{"formula": "hexagonal LiN3·H2O", "sg": "P63/mcm", "xc": "r²SCAN", "energy above the hull (EAH) [meV per atom]": 230, "cohesion energy [eV/atom]": 3.90, "density [g/cm^3]": 1.67}
{"formula": "monoclinic Ba3Co2O9Ru", "sg": "Cm", "xc": "r2SCAN+U", "Ba RMS displacement per axis at 0 K [angstrom]": 0.037, "Co RMS displacement per axis at 0 K [angstrom]": 0.035, "Ru RMS displacement per axis at 0 K [angstrom]": 0.030, "O RMS displacement per axis at 0 K [angstrom]": 0.058}
{"formula": "hexagonal CuHo3S7Si", "sg": "P63", "xc": "r²SCAN", "highest linear electro-optical (Pockels) coefficient [pm/V]": 1.31, "maximum electro-optic figure of merit n³r [pm/V]": 22.7, "largest electro-optic n³r normalised to the permittivity along the field [pm/V]": 1.36}
{"formula": "rhombohedral ordered Hg0.5Cd0.5S", "sg": "R3m", "xc": "r2SCAN+rVV10", "maximum phonon wavenumber [cm⁻¹]": 298, "highest zone-center longitudinal optical phonon frequency [cm⁻¹]": 297, "phonon band center [cm⁻¹]": 160, "TD derived from the average phonon frequency [K]": 307, "largest frequency gap in the phonon band structure [cm⁻¹]": 57, "zero-point vibrational energy (ZPVE) [meV per atom]": 29.8}
{"formula": "La2OS2", "sg": "P21/c", "case": "at 600 K", "xc": "r²SCAN", "cutoff frequency for 50% of the phonon heat transport in 100 nm grains [cm⁻¹]": 50, "cutoff frequency for 90% of the phonon heat transport in 100 nm grains [cm⁻¹]": 134}
{"formula": "tetragonal silver tetraiodomercurate (Ag2HgI4)", "sg": "I-4", "xc": "r2SCAN+rVV10", "energy above the hull (EAH) [meV per atom]": 5, "cohesion energy [eV/atom]": 2.13, "density [g/cm^3]": 6.03, "formation energy per atom including spin-orbit coupling [eV/atom]": -0.282, "expt.": "density = 6.02 g/cm³"}
{"formula": "L12 Mn3Sb", "sg": "Pm-3m", "xc": "GGA-PBEsol", "majority-spin plasma energy [eV]": 2.9, "N(EF) for majority spin [per eV per atom]": 0.44, "λep for majority-spin carriers": 0.44, "transport e-ph coupling strength of majority-spin electrons": 0.44, "spin-resolved plasma frequency (minority channel) [eV]": 2.6, "minority-spin DOS at EF [per eV per atom]": 0.44}
{"formula": "triclinic AsBaF7", "sg": "P-1", "case": "n-type carriers", "xc": "r2SCAN with spin–orbit coupling", "max. power factor/τ (T = 300 K) [×10¹⁰ W/(m K² s)]": 4.0, "max. power factor/τ (T = 600 K) [×10¹⁰ W/(m K² s)]": 9.9, "max. power factor/τ (T = 900 K) [×10¹⁰ W/(m K² s)]": 15}